Calculations on PbGeSSe (space group Pmn21) (+1.5% shear strain between [001] and [100]) with PET-OMAD-S (machine-learned potential) yield an E_strain of 0.870 meV per atom and a τ_shear of 0.768 GPa.

Calculations on CuAgBr2 (space group R3m) (-1% uniaxial strain along [0001]) with PET-OMat-S (machine-learned potential) yield an E_strain of 0.274 meV per atom and an axial stress under uniaxial loading (tensile positive) of -0.335 GPa.